DFT results

| compound | space group | case | functional | remark | result | measured |
|---|---|---|---|---|---|---|
| AgPtIr2W2Mo2 | #6 | SL with (m, n) = (2, 2) | PBEsol | - | formation energy -0.10 eV/atom | - |
| InScTe2 | #187 | SL with (m, n) = (2, 2) | r2SCAN | - | computed band gap 0.00 eV | - |
| HfNiAuSi2 | I-4m2 | - | HSE06 | - | volume 15.1 Å³/atom | - |
| CaMgPb2P4 | I-4 | 1 + 1 superlattice | PET-OMAD-S+D3(BJ) (machine-learned potential) | - | elastic Debye temperature 159.9 K | - |
| niobium disulfide | #166 | - | r2SCAN+D3(BJ) | - | lattice constant a 3.366 Å; lattice constant c 18.07 Å; density 4.412 g/cm³; mean distance to the nearest neighbour 2.471 Å; mean distance from Nb to its 6 nearest neighbours 2.471 Å | NbS2 (phase not stated): density = 4.4 g/cm³ |
| InKAs | #12 | - | HSE06 | - | formation energy -0.51 eV/atom | - |
| CoFeC | #18 | SL with (m, n) = (2, 2) | PBEsol | - | mean distance from Fe to its 3 nearest neighbours 1.895 Å | - |
| SnHgSrBa | #123 | SL with (m, n) = (2, 2) | r2SCAN | - | formation energy -0.68 eV/atom | - |
| ordered Ta0.5Nb0.5RuCoAl | #115 | SL with (m, n) = (2, 2) | PBEsol+DMFT | - | largest lasting moment of a d shell in the paramagnet 0.657 μB; largest instantaneous moment of a d shell 1.683 μB; mass enhancement of the quasiparticles 1.790 | - |
| 1T-tantalum diselenide | - | - | HSE06+D3(BJ) | - | density of states within about 0.4 eV of the Fermi level 0.393 states/eV per atom | - |
| NbMoIr2Co4 | C2 | 2 + 2 superlattice | SevenNet-0 (machine-learned potential) | - | volume 13.1 Å³/atom | - |
| TaVPd | P4mm | 1 + 1 superlattice | r2SCAN | - | reflectance at 589 nm 57.64 %; extinction coefficient at 589 nm 3.572; refractive index at 193 nm 1.289; extinction coefficient at 193 nm 2.490 | - |
| VTiB2 | #14 | SL with (m, n) = (2, 2) | r2SCAN | - | mean distance from Ti to its 7 nearest neighbours 2.328 Å; mean distance from V to its 7 nearest neighbours 2.308 Å | - |
| ordered Ba0.5Ca0.5ZnBiH | #6 | SL with (m, n) = (2, 2) | GLLB-SC | - | computed band gap 0.56 eV | - |
| Hf4Os2Al3In3 | P-6m2 | 1 + 1 superlattice | PET-OMAD-S (machine-learned potential) | - | formation energy -0.26 eV/atom | - |
| ordered Ru2Si0.5Ge0.5 | #26 | SL with (m, n) = (1, 1) | MS-PBEl | - | density of states within about 0.4 eV of the Fermi level 0.781 states/eV per atom | - |
| InCuY2C | #123 | - | HSE06 | doubtful: it includes the strain energy of another functional's geometry | formation energy -0.27 eV/atom | - |
| Cu4Ge2TeSSe4 | Cm | 1 + 1 superlattice | PET-OMat-S (machine-learned potential) | - | elastic Debye temperature 246.1 K | - |
| Sn3Ni2 | #164 | - | PBEsol | - | density of states within about 0.4 eV of the Fermi level 0.541 states/eV per atom; shear modulus (Hill average) 22.31 GPa; Young's modulus (Hill average) 62.07 GPa; elastic constant C11 144.3 GPa; elastic constant C12 83.82 GPa; elastic constant C13 81.50 GPa | - |
| Al3ZrHf | #5 | SL with (m, n) = (4, 4) | AM05 | doubtful: it includes the strain energy of another functional's geometry | formation energy -0.48 eV/atom | - |
| NiCsS2 | #166 | - | PBEsol | - | formation energy -0.52 eV/atom | - |
| RuScHf | #47 | SL with (m, n) = (1, 1) | r2SCAN | - | volume 18.7 Å³/atom | - |
| InMg2SrO | #123 | - | RPA@r2SCAN | - | formation energy -1.07 eV/atom | - |
| TiCr2Se4 | #12 | - | vdW-DF2 | - | magnetic moment 1.06 μB/atom | - |